Calculated properties

r2SCAN + spin-orbit coupling gives electrons in NaSH in P21/m a thermoelectric power at 900 K and a carrier density of 1e+18 cm⁻³ of -570 μV/K, a thermoelectric power at 900 K and a carrier density of 1e+19 cm⁻³ of -375 μV/K, a thermoelectric power at 900 K and a carrier density of 1e+20 cm⁻³ of -202 μV/K and a thermoelectric power at 900 K and a carrier density of 1e+21 cm⁻³ of -79 μV/K. HSE06 + spin-orbit coupling gives holes in SrCaP2 in P-62m a thermoelectric power at 900 K and a carrier density of 1e+18 cm⁻³ of 602 μV/K, a thermoelectric power at 900 K and a carrier density of 1e+19 cm⁻³ of 428 μV/K, a thermoelectric power at 900 K and a carrier density of 1e+20 cm⁻³ of 238 μV/K and a thermoelectric power at 900 K and a carrier density of 1e+21 cm⁻³ of 83 μV/K. HSE06 + spin-orbit coupling gives CB electrons in K2SiP2 in #72 a thermoelectric power at 900 K and a carrier density of 1e+18 cm⁻³ of -678 μV/K, a thermoelectric power at 900 K and a carrier density of 1e+19 cm⁻³ of -480 μV/K, a thermoelectric power at 900 K and a carrier density of 1e+20 cm⁻³ of -286 μV/K and a thermoelectric power at 900 K and a carrier density of 1e+21 cm⁻³ of -129 μV/K. DFT-HSE06 gives CB electrons in KPrPdO3 in #12 a thermoelectric power at 900 K and a carrier density of 1e+18 cm⁻³ of -711 μV/K, a thermoelectric power at 900 K and a carrier density of 1e+19 cm⁻³ of -512 μV/K, a thermoelectric power at 900 K and a carrier density of 1e+20 cm⁻³ of -314 μV/K and a thermoelectric power at 900 K and a carrier density of 1e+21 cm⁻³ of -120 μV/K. r2SCAN + spin-orbit coupling predicts that hole carriers in BaAg2GeSe2S2 in #5 (remark: The undoped crystal's own electrons and holes change the coefficient by 10 μV/K or more up to 10¹⁸ per cm³ at 900 K, and the second set's often at heavier doping and lower temperature too. Those values hang on the gap, and on giving electrons and holes the same relaxation time. r2SCAN usually makes a gap too narrow. HSE06 gives these bands a gap of 1.29 eV) has a thermoelectric power at 900 K and a carrier density of 1e+18 cm⁻³ of 391 μV/K, a thermoelectric power at 900 K and a carrier density of 1e+19 cm⁻³ of 339 μV/K and a thermoelectric power at 900 K and a carrier density of 1e+20 cm⁻³ of 161 μV/K. r2SCAN + spin-orbit coupling gives CB electrons in Ag2MgSiSe4 in #121 a thermoelectric power at 900 K and a carrier density of 1e+18 cm⁻³ of -419 μV/K, a thermoelectric power at 900 K and a carrier density of 1e+19 cm⁻³ of -229 μV/K and a thermoelectric power at 900 K and a carrier density of 1e+20 cm⁻³ of -86 μV/K. r2SCAN + spin-orbit coupling predicts that holes in AsSe2 in C2/m (remark: The undoped crystal's own electrons and holes change the coefficient by 10 μV/K or more up to 10¹⁹ per cm³ at 900 K, and the second set's often at heavier doping and lower temperature too. Those values hang on the gap, and on giving electrons and holes the same relaxation time. r2SCAN usually makes a gap too narrow. HSE06 gives these bands a gap of 1.08 eV) has a thermoelectric power at 900 K and a carrier density of 1e+18 cm⁻³ of 152 μV/K, a thermoelectric power at 900 K and a carrier density of 1e+19 cm⁻³ of 489 μV/K, a thermoelectric power at 900 K and a carrier density of 1e+20 cm⁻³ of 323 μV/K and a thermoelectric power at 900 K and a carrier density of 1e+21 cm⁻³ of 141 μV/K. HSE06 + spin-orbit coupling gives CB electrons in BaSr2GaO4F in #140 a thermoelectric power at 900 K and a carrier density of 1e+18 cm⁻³ of -516 μV/K, a thermoelectric power at 900 K and a carrier density of 1e+19 cm⁻³ of -320 μV/K and a thermoelectric power at 900 K and a carrier density of 1e+20 cm⁻³ of -142 μV/K. r2SCAN + spin-orbit coupling gives hole carriers in hexagonal copper(II) selenide (remark: The undoped crystal's own electrons and holes change the coefficient by 10 μV/K or more up to 10²¹ per cm³ at 300 K, up to 10²¹ at 600 K and up to 10²¹ at 900 K, and the second set's often at heavier doping and lower temperature too. Those values hang on the overlap, and on giving electrons and holes the same relaxation time. r2SCAN can close a real gap) a thermoelectric power at 900 K and a carrier density of 1e+18 cm⁻³ of 25 μV/K, a thermoelectric power at 900 K and a carrier density of 1e+19 cm⁻³ of 25 μV/K, a thermoelectric power at 900 K and a carrier density of 1e+20 cm⁻³ of 24 μV/K and a thermoelectric power at 900 K and a carrier density of 1e+21 cm⁻³ of 21 μV/K. r2SCAN + spin-orbit coupling gives CB electrons in SnB2O3F2 in #157 a thermoelectric power at 900 K and a carrier density of 1e+18 cm⁻³ of -762 μV/K, a thermoelectric power at 900 K and a carrier density of 1e+19 cm⁻³ of -564 μV/K, a thermoelectric power at 900 K and a carrier density of 1e+20 cm⁻³ of -366 μV/K and a thermoelectric power at 900 K and a carrier density of 1e+21 cm⁻³ of -177 μV/K. r2SCAN + spin-orbit coupling gives CB electrons in magnesium aluminate spinel a thermoelectric power at 900 K and a carrier density of 1e+18 cm⁻³ of -517 μV/K, a thermoelectric power at 900 K and a carrier density of 1e+19 cm⁻³ of -321 μV/K and a thermoelectric power at 900 K and a carrier density of 1e+20 cm⁻³ of -142 μV/K. HSE06 + spin-orbit coupling predicts that CB electrons in NaSrP in #189 has a thermoelectric power at 900 K and a carrier density of 1e+18 cm⁻³ of -533 μV/K, a thermoelectric power at 900 K and a carrier density of 1e+19 cm⁻³ of -340 μV/K, a thermoelectric power at 900 K and a carrier density of 1e+20 cm⁻³ of -179 μV/K and a thermoelectric power at 900 K and a carrier density of 1e+21 cm⁻³ of -72 μV/K. r2SCAN + spin-orbit coupling gives CB electrons in AlGeTe in #166 (remark: The undoped crystal's own electrons and holes change the coefficient by 10 μV/K or more up to 10¹⁸ per cm³ at 900 K, and the second set's often at heavier doping and lower temperature too. Those values hang on the gap, and on giving electrons and holes the same relaxation time. r2SCAN usually makes a gap too narrow. HSE06 gives these bands a gap of 1.20 eV) a thermoelectric power at 900 K and a carrier density of 1e+18 cm⁻³ of -533 μV/K, a thermoelectric power at 900 K and a carrier density of 1e+19 cm⁻³ of -358 μV/K, a thermoelectric power at 900 K and a carrier density of 1e+20 cm⁻³ of -210 μV/K and a thermoelectric power at 900 K and a carrier density of 1e+21 cm⁻³ of -105 μV/K. HSE06 + spin-orbit coupling gives hole carriers in ZnInAlO4 in #63 a thermoelectric power at 900 K and a carrier density of 1e+18 cm⁻³ of 778 μV/K, a thermoelectric power at 900 K and a carrier density of 1e+19 cm⁻³ of 580 μV/K, a thermoelectric power at 900 K and a carrier density of 1e+20 cm⁻³ of 383 μV/K and a thermoelectric power at 900 K and a carrier density of 1e+21 cm⁻³ of 198 μV/K. r2SCAN + spin-orbit coupling gives holes in PtGe2Te2Se2 in C2/m (remark: The undoped crystal's own electrons and holes change the coefficient by 10 μV/K or more up to 10¹⁸ per cm³ at 300 K, up to 10¹⁹ at 600 K and up to 10²⁰ at 900 K, and the second set's often at heavier doping and lower temperature too. Those values, of which some even have their sign reversed, hang on the gap, and on giving electrons and holes the same relaxation time. r2SCAN usually makes a gap too narrow. HSE06 gives these bands a gap of 0.40 eV) a thermoelectric power at 900 K and a carrier density of 1e+18 cm⁻³ of -21 μV/K, a thermoelectric power at 900 K and a carrier density of 1e+19 cm⁻³ of 13 μV/K, a thermoelectric power at 900 K and a carrier density of 1e+20 cm⁻³ of 186 μV/K and a thermoelectric power at 900 K and a carrier density of 1e+21 cm⁻³ of 97 μV/K. r2SCAN + spin-orbit coupling predicts that hole carriers in ScAlWO6 in #163 has a thermoelectric power at 900 K and a carrier density of 1e+18 cm⁻³ of 855 μV/K, a thermoelectric power at 900 K and a carrier density of 1e+19 cm⁻³ of 657 μV/K, a thermoelectric power at 900 K and a carrier density of 1e+20 cm⁻³ of 459 μV/K and a thermoelectric power at 900 K and a carrier density of 1e+21 cm⁻³ of 262 μV/K. r2SCAN + spin-orbit coupling gives holes in Ba(N3)2 in P21/m (remark: The holes are so heavy that they may hop rather than move in bands, which the calculation assumes) a thermoelectric power at 900 K and a carrier density of 1e+18 cm⁻³ of 849 μV/K, a thermoelectric power at 900 K and a carrier density of 1e+19 cm⁻³ of 651 μV/K, a thermoelectric power at 900 K and a carrier density of 1e+20 cm⁻³ of 453 μV/K and a thermoelectric power at 900 K and a carrier density of 1e+21 cm⁻³ of 258 μV/K. HSE06 + spin-orbit coupling gives holes in Cu2SO4 in Fddd a thermoelectric power at 900 K and a carrier density of 1e+18 cm⁻³ of 824 μV/K, a thermoelectric power at 900 K and a carrier density of 1e+19 cm⁻³ of 626 μV/K, a thermoelectric power at 900 K and a carrier density of 1e+20 cm⁻³ of 427 μV/K and a thermoelectric power at 900 K and a carrier density of 1e+21 cm⁻³ of 228 μV/K. HSE06 + spin-orbit coupling gives CB electrons in Tl4GeS4 in #9 a thermoelectric power at 900 K and a carrier density of 1e+18 cm⁻³ of -714 μV/K, a thermoelectric power at 900 K and a carrier density of 1e+19 cm⁻³ of -516 μV/K, a thermoelectric power at 900 K and a carrier density of 1e+20 cm⁻³ of -320 μV/K and a thermoelectric power at 900 K and a carrier density of 1e+21 cm⁻³ of -131 μV/K. HSE06 + spin-orbit coupling gives hole carriers in red lead in #55 a thermoelectric power at 900 K and a carrier density of 1e+18 cm⁻³ of 564 μV/K, a thermoelectric power at 900 K and a carrier density of 1e+19 cm⁻³ of 367 μV/K, a thermoelectric power at 900 K and a carrier density of 1e+20 cm⁻³ of 185 μV/K and a thermoelectric power at 900 K and a carrier density of 1e+21 cm⁻³ of 85 μV/K. HSE06 + spin-orbit coupling gives electrons in Th3Sb4 in I-43d a thermoelectric power at 900 K and a carrier density of 1e+18 cm⁻³ of 12 μV/K, a thermoelectric power at 900 K and a carrier density of 1e+19 cm⁻³ of -1 μV/K, a thermoelectric power at 900 K and a carrier density of 1e+20 cm⁻³ of -91 μV/K and a thermoelectric power at 900 K and a carrier density of 1e+21 cm⁻³ of -93 μV/K. HSE06 + spin-orbit coupling gives hole carriers in ZrGeSe3S in #36 a thermoelectric power at 900 K and a carrier density of 1e+18 cm⁻³ of 573 μV/K, a thermoelectric power at 900 K and a carrier density of 1e+19 cm⁻³ of 378 μV/K, a thermoelectric power at 900 K and a carrier density of 1e+20 cm⁻³ of 193 μV/K and a thermoelectric power at 900 K and a carrier density of 1e+21 cm⁻³ of 65 μV/K. r2SCAN + spin-orbit coupling predicts that hole carriers in La2Al4O9 in #55 (remark: The holes are so heavy that they may hop rather than move in bands, which the calculation assumes) has a thermoelectric power at 900 K and a carrier density of 1e+18 cm⁻³ of 846 μV/K, a thermoelectric power at 900 K and a carrier density of 1e+19 cm⁻³ of 647 μV/K, a thermoelectric power at 900 K and a carrier density of 1e+20 cm⁻³ of 449 μV/K and a thermoelectric power at 900 K and a carrier density of 1e+21 cm⁻³ of 250 μV/K. HSE06 + spin-orbit coupling gives hole carriers in C20H26O16Zn2 in #2 (remark: The holes are so heavy that they may hop rather than move in bands, which the calculation assumes) a thermoelectric power at 900 K and a carrier density of 1e+18 cm⁻³ of 723 μV/K, a thermoelectric power at 900 K and a carrier density of 1e+19 cm⁻³ of 524 μV/K, a thermoelectric power at 900 K and a carrier density of 1e+20 cm⁻³ of 324 μV/K and a thermoelectric power at 900 K and a carrier density of 1e+21 cm⁻³ of 107 μV/K.